When the N–Sn complex (NO–SnSi) in alpha-quartz SiO2 (P3221, trigonal) (defect charge -1, C1 point symmetry) is calculated with RPBE at r2SCAN's lattice, the bond length N-Si (at the defect) is 1.653 Å.